Simulation summary

PBEsol predicts that Al4BP5 [I-4m2] has a lowest optical phonon frequency at Γ (imaginary shown as negative) of 95.77 cm-1. PBEsol predicts that Sr4Bi2Se [I4/mmm] has a lowest optical phonon frequency at Γ (imaginary shown as negative) of -27.94 cm-1. HSEsol gives Ni2CoSi [F-43m] a lowest optical phonon frequency at Γ (imaginary shown as negative) of 210.8 cm-1. PET-OMat-S (machine-learned potential) gives Rb2K2HgP2 [R-3m] a lowest optical phonon frequency at Γ (imaginary shown as negative) of 41.46 cm-1. PBEsol gives MgNbCo2 [Fm-3m] a lowest optical phonon frequency at Γ (imaginary shown as negative) of 193.3 cm-1. MACE-MPA-0 (machine-learned potential) gives Co5Au [Cmmm] a lowest optical phonon frequency at Γ (imaginary shown as negative) of 94.70 cm-1. PET-OMAD-S (machine-learned potential) predicts that LaPt2Pb2 [P4/nmm] has a lowest optical phonon frequency at Γ (imaginary shown as negative) of -52.03 cm-1. r2SCAN gives CoAgAl6 [R-3] a lowest optical phonon frequency at Γ (imaginary shown as negative) of -96.04 cm-1. PBEsol gives YAg2Si2 [I4/mmm] a lowest optical phonon frequency at Γ (imaginary shown as negative) of 94.94 cm-1. MACE-MPA-0 (machine-learned potential) gives C8H28F10N4O2Ti2 [P2_1/c] (remark: not the ground state; doubtful: it relaxed to a cell whose proportions differ from the given one's by over 8%) a lowest optical phonon frequency at Γ (imaginary shown as negative) of 21.53 cm-1. MEAM (force field) predicts that MnFe3 [P6_3/mmc] has a lowest optical phonon frequency at Γ (imaginary shown as negative) of 100.1 cm-1. EAM (force field) gives CoPd3Ni3 [R3m] a lowest optical phonon frequency at Γ (imaginary shown as negative) of 43.82 cm-1. PET-OMat-S+D3(BJ) (machine-learned potential) gives Ti3Pt2NiGe3 [P3m1] a lowest optical phonon frequency at Γ (imaginary shown as negative) of 69.56 cm-1. SOGGA predicts that Pb2Lu2O5 [P4/mmm] has a lowest optical phonon frequency at Γ (imaginary shown as negative) of -113.9 cm-1. PET-OMat-S (machine-learned potential) predicts that ordered BaZn0.5Mg0.5 [Imm2] has a lowest optical phonon frequency at Γ (imaginary shown as negative) of 40.32 cm-1. SevenNet-0 (machine-learned potential) gives W3Pt2 [P6_3/mmc] a lowest optical phonon frequency at Γ (imaginary shown as negative) of 41.76 cm-1. LDA gives Ba3GeO [Pm-3m] a lowest optical phonon frequency at Γ (imaginary shown as negative) of 16.06 cm-1. PBEsol gives MgCdZn2O4 [Pm] (-1% biaxial strain in the (010) plane) a lowest optical phonon frequency at Γ (imaginary shown as negative) of 67.78 cm-1. LDA+U predicts that SrNiCl6 [R-3] has a lowest optical phonon frequency at Γ (imaginary shown as negative) of 74.71 cm-1. PET-OMat-S (machine-learned potential) predicts that Ti2RuNi2Ag5 [P4/mmm] has a lowest optical phonon frequency at Γ (imaginary shown as negative) of 44.20 cm-1. HSE06 gives BaZnAlGa2 [Imm2] a lowest optical phonon frequency at Γ (imaginary shown as negative) of 82.04 cm-1. PBEsol predicts that HfSeBr2 [R3m] (remark: doubtful: it relaxed to a cell whose proportions differ from the given one's by over 8%) has a lowest optical phonon frequency at Γ (imaginary shown as negative) of 86.65 cm-1, a mean clamped-ion dielectric constant of 6.436 and a n∞ (orientational average) of 2.537. MACE-MPA-0 (machine-learned potential) predicts that Lu3Al7 [Cmmm] has a lowest optical phonon frequency at Γ (imaginary shown as negative) of 40.10 cm-1. PET-OMat-S (machine-learned potential) gives AlPd6Te [P4/mmm] a lowest optical phonon frequency at Γ (imaginary shown as negative) of 23.36 cm-1. PET-OMat-S (machine-learned potential) gives Sc2ZnS [Cmcm] a lowest optical phonon frequency at Γ (imaginary shown as negative) of 87.15 cm-1. PET-MAD-S 1.6 (machine-learned potential) gives Cd2HgZnTe4 [Cm] a lowest optical phonon frequency at Γ (imaginary shown as negative) of 22.41 cm-1. PET-OMat-S (machine-learned potential) gives CrFe4Ni3 [C2] a lowest optical phonon frequency at Γ (imaginary shown as negative) of 116.2 cm-1. PET-OMat-S (machine-learned potential) predicts that Sc2In3Ga2N7 [I4mm] has a lowest optical phonon frequency at Γ (imaginary shown as negative) of -174.0 cm-1. PET-OMat-S (machine-learned potential) predicts that Pb8Si7C [R3m] has a lowest optical phonon frequency at Γ (imaginary shown as negative) of 14.07 cm-1. rVV10 gives C14H14B2N2O12Pt [P-1] (pressurized to 1.5 GPa) a lowest optical phonon frequency at Γ (imaginary shown as negative) of 41.50 cm-1. EAM (force field) predicts that Ag7Cu [Fm-3m] has a lowest optical phonon frequency at Γ (imaginary shown as negative) of 57.85 cm-1. PBEsol gives CdZnS2 [P-4m2] (-0.8% biaxial strain in the (110) plane) a lowest optical phonon frequency at Γ (imaginary shown as negative) of 43.33 cm-1, a mean clamped-ion dielectric constant of 6.271 and a n∞ (orientational average) of 2.504.